Simulation summary

Compound & System & Functional & Remark & Result \\
\hline
amorphous-phase InGaZnO$_{4}$ & In atom (bonded to 6 O; 2.56 Å from the defect) at interstitial H (charge +1; as a hydroxyl; nearest metals Zn at 2.3 Å, Zn at 2.5 Å, In at 2.5 Å, In at 2.6 Å and In at 2.8 Å) & LAK on r2SCAN geometries & such values missed their lab check, which had only other elements; a learned potential made the glass & quadrupole coupling constant C_Q of ¹¹⁵In 285 MHz \\
amorphous 3:1:2 indium-gallium-zinc oxide & In atom (bonded to 5 O at 2.11 to 2.31 Å), defect-free, melt-quenched sample 5 & r2SCAN with semicore states & such values missed their lab check, which had only other elements; a learned potential made the glass & quadrupole coupling constant C_Q of ¹¹⁵In -174 MHz \\
amorphous 5:1:6 indium-gallium-zinc oxide & In atom (bonded to 5 O; 3.74 Å from the defect) at an O vacancy (charge +2; the missing O was bonded to 1 In and 3 Zn; nearest metals Zn at 2.0 Å, In at 2.3 Å, Zn at 2.4 Å, Zn at 2.5 Å and In at 3.6 Å) & LAK on r2SCAN geometries & such values missed their lab check, which had only other elements; a learned potential made the glass & quadrupole coupling constant C_Q of ¹¹⁵In 101 MHz \\
a-InGaO (In:Ga = 3:1) & In atom (bonded to 6 O; 3.21 Å from the defect) at interstitial H (charge -1; as a hydroxyl; nearest metals Ga at 2.5 Å, Ga at 2.5 Å, In at 2.5 Å, In at 2.6 Å and In at 2.7 Å) & LAK on r2SCAN geometries & such values missed their lab check, which had only other elements; a learned potential made the glass; metals trap two of the electrons, and in HSE06 such forms are almost never as stable as charge +1 & quadrupole coupling constant C_Q of ¹¹⁵In 231 MHz \\
amorphous 2:1:1 indium-gallium-zinc oxide & In atom (bonded to 5 O; to 6 O without the defect; 2.36 Å from the defect) at an O vacancy (charge +2; the missing O was bonded to 3 In and 1 Zn; nearest metals In at 2.4 Å, Zn at 2.5 Å, In at 2.6 Å, In at 2.6 Å and In at 3.4 Å) & LAK on r2SCAN geometries & such values missed their lab check, which had only other elements; a learned potential made the glass; the sign means little, as η is near 1 & quadrupole coupling constant C_Q of ¹¹⁵In -255 MHz \\
amorphous 1:2:1 indium-gallium-zinc oxide & In atom (bonded to 5 O at 2.07 to 2.19 Å), defect-free, melt-quenched sample 2 & r2SCAN with semicore states & such values missed their lab check, which had only other elements; a learned potential made the glass & quadrupole coupling constant C_Q of ¹¹⁵In -239 MHz \\
amorphous 3:1:1 indium-gallium-zinc oxide & In atom (bonded to 5 O; 3.76 Å from the defect) at interstitial H (charge -1; as H on metal; nearest metals In at 1.8 Å, Ga at 1.8 Å, In at 3.1 Å, Ga at 3.1 Å and In at 3.4 Å) & DFT-r2SCAN & such values missed their lab check, which had only other elements; a learned potential made the glass; usually not the lowest form at this charge & quadrupole coupling constant C_Q of ¹¹⁵In 180 MHz; quadrupole asymmetry parameter η 0.72 \\
a-InZnO (In:Zn = 1:5) & In atom (with a share of the trapped electrons; neighbours O at 2.20, 2.20, 2.25 and 2.46 Å; nearest metal Zn at 2.85 Å; 3.07 Å from the defect) at interstitial H (charge -1; as a hydroxyl; nearest metals Zn at 2.3 Å, Zn at 2.4 Å, Zn at 2.4 Å, Zn at 2.5 Å and In at 2.8 Å) & DFT-r2SCAN & such values missed their lab check, which had only other elements; a learned potential made the glass; it may ionize in a larger cell; metals trap two of the electrons, and in HSE06 such forms are almost never as stable as charge +1; the sign means little, as η is near 1 & quadrupole coupling constant C_Q of ¹¹⁵In 141 MHz; quadrupole asymmetry parameter η 0.88 \\
a-InZnO (In:Zn = 1:3) & In atom (bonded to 5 O; to 6 O without the defect; 2.68 Å from the defect) at interstitial H (charge +1; as a hydroxyl; nearest metals Zn at 2.4 Å, Zn at 2.5 Å, Zn at 2.6 Å, In at 2.7 Å and Zn at 2.8 Å) & HSE06 on r2SCAN geometries & such values missed their lab check, which had only other elements; a learned potential made the glass; includes a lasting rearrangement of the glass & quadrupole coupling constant C_Q of ¹¹⁵In -258 MHz \\
a-InZnO (In:Zn = 1:1) & In atom (bonded to 5 O and 1 H; to 5 O without the defect; 2.36 Å from the defect) at an O vacancy holding one H (charge +1; as H on metal; the missing O was bonded to 4 In; nearest metals In at 2.1 Å, In at 2.2 Å, In at 2.2 Å, In at 2.4 Å and Zn at 3.5 Å) & HSE06 on r2SCAN geometries & such values missed their lab check, which had only other elements; a learned potential made the glass & quadrupole coupling constant C_Q of ¹¹⁵In 167 MHz \\
amorphous-phase In$_{2}$O$_{3}$ & In atom (bonded to 5 O; 2.71 Å from the defect) at an O vacancy (charge +2; the missing O was bonded to 4 In; nearest metals In at 2.2 Å, In at 2.4 Å, In at 2.4 Å, In at 2.7 Å and In at 4.0 Å) & HSE06 on r2SCAN geometries & such values missed their lab check, which had only other elements; a learned potential made the glass & quadrupole coupling constant C_Q of ¹¹⁵In -212 MHz \\
amorphous 1:3:2 indium-gallium-zinc oxide & In atom (bonded to 6 O; 3.90 Å from the defect) at interstitial H (charge +1; as a hydroxyl; nearest metals Ga at 2.4 Å, Ga at 2.5 Å, Ga at 2.5 Å, Ga at 2.7 Å and In at 3.2 Å) & DFT-r2SCAN & such values missed their lab check, which had only other elements; a learned potential made the glass & quadrupole coupling constant C_Q of ¹¹⁵In -259 MHz; quadrupole asymmetry parameter η 0.73 \\